formula  symmetry  case  theory  remark  result
the gas-phase reaction SiH3(NiPr2) + H2O → SiH3(OH) + HNiPr2  -  -  PBE0-D3(BJ)  not checked against measurements  ΔH(298 K) of reaction -41.0 kJ mol⁻¹; reaction entropy change at 298 K, 1 bar 23 J/(mol K)
EtCpH adsorbed on Co(0001)  -  EtCpH: 1-ethylcyclopentadiene  r2SCAN+rVV10//rev-vdW-DF2  the same calculation in rev-vdW-DF2 missed its lab check  adsorption energy (negative values indicate binding) -1.93 eV; formation energy relative to CH<sub>4</sub>(g) and H<sub>2</sub>(g) 6.09 eV
gaseous Se(SiH3)  -  name: (silyl)selenium  CCSD(T)//ωB97X-D3(BJ)  not checked against measurements  VIE 9.33 eV; AIE 9.09 eV; EA_vert 2.50 eV; adiabatic electron affinity 2.66 eV; negative-ion vertical detachment energy 2.85 eV
amorphous InGaZnO<sub>4</sub> quenched at 3 K/ps  -  Zn atom (bonded to 4 O; 3.46 Å from the defect) at an O vacancy (charge 0; the missing O was bonded to 2 Ga and 1 Zn; nearest metals Zn at 1.4 Å, Ga at 1.6 Å, Ga at 2.6 Å, Ga at 3.2 Å and Zn at 3.5 Å)  LAK on r2SCAN geometries  such values missed their lab check; a learned potential made the glass  ⁶⁷Zn NQCC (C_Q) 13.1 MHz
bare (110) face of tungsten  -  MoCl5 adsorbed on a full inhibitor layer of butanoic acid (bound by nPrCOOH → C4H7O* + O* + ½ H2; 4.0 per nm²), 1.48 nm² periodic slab, gas held at 10 Pa  transition-state theory on optB88-vdW//r2SCAN+rVV10  not checked against measurements; with estimated vibrations  log10 of the equilibrium fractional coverage of the molecular (non-dissociated) precursor state at 400 °C, ignoring its reactions -5.0
Si(111), with one H on each top Si atom  -  ordered monolayer of the alkene C13H26 (Si-H* + R-CH=CH2 → Si-CH2CH2R*, R = undecyl), 3.13 molecules per nm², 2 per cell  rev-vdW-DF2  this kind of calculation missed its lab check  monolayer thickness (top atom of the uncoated surface to top atom of the molecules, excluding H) 10.6 Å
aqueous Si-Si bond oxidation by H<sub>2</sub>O<sub>2</sub> with added HF in the Si(SiH<sub>3</sub>)(OH)<sub>2</sub>-SiH<sub>3</sub> cluster used to model silicon  -  3 further explicit waters, etchant at 1 mol/L, its parts already together, an alternative to the lowest path found, multistep oxidation  r2SCAN-D4/SMD//B3LYP-D4  this method missed its lab check  activation free energy at 25 °C (largest rise from the reactants or any earlier minimum) 67.6 kJ mol⁻¹
LuAu3Al7  R-3c  r2SCAN structure  LAK  -  ballistic conductance per unit area across the (0001) plane 0.187 ×10¹⁵ S/m²; ballistic conductance per unit area across the (10-10) plane 0.312 ×10¹⁵ S/m²; ballistic conductance per unit area across the (11-20) plane 0.305 ×10¹⁵ S/m²; ballistic conductance per unit area across the (10-11) plane 0.296 ×10¹⁵ S/m²
amorphous SiO<sub>2</sub> with 4.1 OH/nm²  -  reaction [C4H9O3P]H* + Mo(NtBu)2(NMe2)2 → [C4H9O3P]Mo(NtBu)2(NMe2)* + HNMe2 (Mo(NtBu)2(NMe2)2 = bis(tert-butylimido)bis(dimethylamido)molybdenum) at a full inhibitor layer of butylphosphonic acid (bound by BuPO3H2 + OH* → PC4H10O3* + H2O; 3.4 per nm²), 1.45 nm² periodic slab, gas held at 10 Pa  transition-state theory on r2SCAN+rVV10  not checked against measurements; from a constrained structure, not a true saddle; one patch of a glass that a learned potential made; the slab has a lower form; with estimated vibrations  log10 of the pre-exponential factor for the reaction from the adsorbed state in s⁻¹ at 250 °C 7.8; log k (base 10, k in s⁻¹) for the surface reaction from the adsorbed state at 250 °C 8.6; log10 of the reactive sticking probability at 250 °C -3.6
CF<sub>3</sub>CO on Rh(111) with 4.0 preadsorbed CO per nm²  -  slab area 1.01 × 10⁻¹⁴ cm² per cell  rev-vdW-DF2  -  shortest adsorbate-to-substrate O–Rh bond distance 2.06 Å; shortest adsorbate-to-substrate C–Rh bond distance 2.08 Å; length of the O–C bond in the adsorbed state 1.30 Å; C-C bond length of the adsorbed species 1.55 Å; maximum C-F bond length within the adsorbate 1.37 Å
hydroxylated monoclinic ZrO2(-111), with 4.5 bridging OH per nm²  -  C atom (in C5H7O2; bonded to 3 H and C; one of 2 alike) of reacted acetylacetone (enol) (split into C5H7O2 (on Zr) and H (on O)), coverage 0.75 per nm²  r2SCAN ΔSCF on r2SCAN+rVV10 geometries  its lab check passed, but had no case like this; other products may be lower  BE(C 1s) relative to E<sub>vac</sub> of the surface prior to adsorption (single-line experimental calibration) 289.85 eV
Pd3Ga7  Im-3m  r2SCAN structure  LAK + Boltzmann transport with a constant mean free path  not checked against measurements  transverse Lorentz-force magnetoresistance Δρ/ρ (mean over three axes, B × MFP = 100 T nm) 3.6 %; transverse Lorentz-force magnetoresistance Δρ/ρ (mean over three axes, B × MFP = 1000 T nm) 65 %; orbital Δρ<sub>∥</sub>/ρ<sub>0</sub> averaged over three axes at Bℓ = 100 T·nm 2.3 %; orbital Δρ<sub>∥</sub>/ρ<sub>0</sub> averaged over three axes at Bℓ = 1000 T·nm 36 %
NH<sub>2</sub> adsorbed on the N-terminated (10-11) surface of ε-TaN  -  -  optB88-vdW//rev-vdW-DF2  the same calculation in rev-vdW-DF2 missed its lab check  formation energy relative to NH<sub>3</sub>(g) and H<sub>2</sub>(g) -2.02 eV
Br adatom layer on the (110) face of molybdenum  -  slab area 1.12 × 10⁻¹⁴ cm² per cell  optB88-vdW//rev-vdW-DF2  -  integral formation energy per adsorbate at 8.0 nm⁻², referred to gaseous Br<sub>2</sub> -2.49 eV; integral formation energy per adsorbate at 8.9 nm⁻², referred to gaseous Br<sub>2</sub> -2.33 eV; integral formation energy per adsorbate at 10.7 nm⁻², referred to gaseous Br<sub>2</sub> -2.01 eV
indium zinc oxide (amorphous, 1 In per 2 Zn)  -  Zn atom (bonded to 5 O; 3.62 Å from the defect) at an O vacancy holding two H (charge 0; as two H on metals; the missing O was bonded to 2 In and 2 Zn; nearest metals Zn at 1.9 Å, In at 2.1 Å, In at 2.2 Å, Zn at 3.0 Å and Zn at 3.3 Å)  r²SCAN  such values missed their lab check; a learned potential made the glass  ⁶⁷Zn NQCC (C_Q) 21.4 MHz; asymmetry parameter η of the electric field gradient tensor 0.48
the reaction H2O* + Cl* → HCl* + OH* on Co/Si-terminated CoSi(100)  -  -  RPBE//rev-vdW-DF2  only an estimate, as no saddle converged  E<sub>a</sub> relative to separately adsorbed reactants 0.60 eV
solid NiO  Fm-3m  etch reaction NiO(s) + 2 CH3OH(g) → Ni(OCH3)2(g) + H2O(g)  ωB97M-V//r2SCAN+rVV10  only r2SCAN+rVV10 has a lab check's verdict  total reaction energy per atom removed 2.67 eV
gaseous GaCl2(OiPr)  -  name: dichloro(isopropoxo)gallium  binary-encounter-Bethe (BEB) theory on Hartree-Fock orbitals with an ωB97M-V threshold  not checked against measurements  peak total electron-impact ionisation cross-section 17.4 Å²; electron kinetic energy at the ionisation cross-section peak (E<sub>peak</sub>) 79 eV
SnF<sub>4</sub>(OH<sub>2</sub>)⁻(g, loosely bound complex) → SnF<sub>4</sub>⁻(g) + H<sub>2</sub>O(g)  -  -  ωB97M-V//ωB97X-D3(BJ)  not checked against measurements  dissociation energy at 0 K 0.49 eV
zinc blende AlN with Zn on 4.17% of the cation sites and Hf on 4.17% of the cation sites  -  stress-free, one quasi-random Al44Zn2Hf2N48 cell  r²SCAN  not checked against measurements  lattice parameter a 4.404 Å
OH⁻ attack on a SiF<sub>3</sub>-OSiH<sub>3</sub> cluster representing SiO<sub>2</sub> with Si–O bond rupture in aqueous medium  -  associative pathway, 3 additional explicit waters, etchant concentration 1 mol/L  ωB97M-V/SMD//B3LYP-D4  this method missed its lab check  in vacuo electronic energy contribution to the free energy of activation at 25 °C 57.1 kJ mol⁻¹; solvation contribution to the Gibbs free energy of activation (implicit solvent, 25 °C) 3.6 kJ mol⁻¹; zero-point energy contribution to the Gibbs free energy of activation at 25 °C -5.3 kJ mol⁻¹; thermal enthalpy term ΔH‡_therm of the Gibbs energy of activation at 25 °C -7.5 kJ mol⁻¹; -TΔS term in the Gibbs free energy barrier at 25 °C 18.1 kJ mol⁻¹
gas-phase reaction CH3CH2CH2N(CH3)CH3 → CH3CH2CH2 + N(CH3)2  -  -  PBE0-D3(BJ)  not checked against measurements  enthalpy change for the reaction at 298 K 310.3 kJ mol⁻¹; ΔS at 298 K and 1 bar 206 J/(mol K)
O<sub>2</sub>-for-Se substitution in a free-standing octahedral (1T) ZrSe<sub>2</sub> monolayer  -  -  dielectric-dependent range-separated hybrid r2SCAN  depends on the cell's size; the same atoms are lower as another defect; one charge is never the lowest in HSE06 (negative U); such values missed their lab check  (-/0) charge transition level above the VBM 1.15 eV; (-/0) charge transition level below the CBM 0.67 eV; ε(0/-1) − E<sub>vac</sub> -5.34 eV
o-HfO<sub>2</sub>  Pca2<sub>1</sub>  Ti<sub>Hf</sub>, lowest-energy configuration for each charge state  HSE06  not checked against measurements  lowest eigenvalue of the elastic dipole tensor in charge state 0 (positive for lattice expansion) -7.9 eV; P<sub>2</sub> (q = 0), elastic dipole tensor eigenvalue with P<sub>1</sub> ≤ P<sub>2</sub> ≤ P<sub>3</sub> (positive for expansion) -5.5 eV; elastic dipole tensor, max. principal value (q = 0, > 0 for expansion) -2.1 eV
bare Cu(111)  -  reaction HfCpCl3 → HfCl3* + C5H5* (HfCpCl3 = trichloro(cyclopentadienyl)hafnium) at a full inhibitor layer of aniline (bound by aniline → C6H6N* + ½ H2; 5.4 per nm²), less one molecule per cell,, 1.48 nm² cell  rev-vdW-DF2//r2SCAN+rVV10  not checked against measurements; the top may be a constrained point on the way into the layer  transition-state level, with the zero of energy at the separated reactants 2.12 eV; activation barrier relative to the adsorbed state 2.65 eV; transition-state energy difference between the inhibited and uninhibited surfaces (inhibited − uninhibited, each at its best site) 1.81 eV
aqueous reaction of HF with the Al-silicate model cluster [Al(OH)<sub>3</sub>-OSi(OH)<sub>3</sub>]⁻ to break the Al-O bond  -  3 added explicit waters, c(etchant) = 1 mol/L, via initial addition of the new group to the metal  ωB97M-V/SMD//B3LYP-D4  this method missed its lab check; includes the metal's uptake of water; the metal may hold too few waters; forms with a further bridge, which can be much lower, were left out  relative electronic energy of the pre-reactive complex (separated reactants set to zero) -77.5 kJ mol⁻¹; electronic energy of the first transition state (Al-F bond formation) relative to the separated reactants -49.5 kJ mol⁻¹; electronic energy of the first intermediate (bond intact, new non-water ligand on the metal) relative to the separated reactants -114.4 kJ mol⁻¹; electronic energy of TS2 (2 H transfers) relative to the separated reactants -45.2 kJ mol⁻¹; IM2 electronic energy vs. isolated reactants (non-water ligand added to metal, target bond unbroken) -73.6 kJ mol⁻¹; electronic energy change from the separated reactants to transition state 3 (Al-O bond dissociation) -68.7 kJ mol⁻¹
the reaction Ru(EtCp)(dmpd)* → Ru(EtCp)* + dmpd* on Ru(10-11)  -  dmpd: 2,4-dimethylpentadienyl  harmonic transition-state theory on RPBE//rev-vdW-DF2  the path may rise further; only an estimate, as no saddle converged  log10 of the reverse rate coefficient in s⁻¹ per surface site at 300 °C, for unit coverages of the reacting species -18.6; log10 of the reactive sticking coefficient at 300 °C -15.5
bare Pt(111)  -  reaction Ru(tmm)(CO)3 → Ru(tmm)(CO)2* + CO* (Ru(tmm)(CO)3 = tricarbonyl(trimethylenemethane)ruthenium), 1.07 nm² cell  r2SCAN+rVV10  its electronic state is in doubt  transition-state Bader charge of the reacting Ru atom 0.70 e; transition-state Bader charge of the reacting C atom 1.04 e
solid C14H36N8Si (SMILES CN(C)C(=N[Si](N=C(N(C)C)N(C)C)(N(C)C)N(C)C)N(C)C)  -  molecular solid in P21/c, primitive cell of 4 formula units, assumed to pack like the corresponding germanium compound  PBE0-D4//rev-vdW-DF2  the same calculation in rev-vdW-DF2 missed its lab check on differences between like compounds  sublimation energy at 0 K without ZPE 108.2 kJ mol⁻¹; estimated sublimation enthalpy ΔH<sub>sub</sub> at 298 K (static ΔE<sub>sub</sub> − 2RT) 103.2 kJ mol⁻¹; ΔE<sub>disp</sub> (D4 part of the static sublimation energy) 124.9 kJ mol⁻¹
one F atom on free-standing pristine monolayer 1H-WS2  -  where it lands  RPBE-D3(0) on r2SCAN+rVV10 geometries  -  M<sub>tot</sub> (spin) 1 μ_B
CuAu-ordered GaAlAs<sub>2</sub>  -  Cr<sub>i</sub>, chemically ordered alloy, growth conditions giving the lowest formation energy, Δμ(Cr) = -0.07 eV with respect to elemental Cr  r2SCAN with HSE06 band edges  a lower state may be missing; the defect may not keep this charge in a larger cell; not checked against measurements  ΔE<sub>f</sub>(q = -1) with the Fermi energy at the VBM 5.22 eV
hexagonal SiC  P6<sub>3</sub>mc  Ti on Si's site at the C core of the basal 90° Shockley partial, 4H polytype, Burgers vector 1/3⟨1-100⟩, line along ⟨11-20⟩, glide plane (0001), core structure: glide set, with the double-period reconstruction, one defect per 12.3 Å of line  r²SCAN  not checked against measurements  (0/-2) transition level above the bulk valence band maximum for the defect at the dislocation core 1.87 eV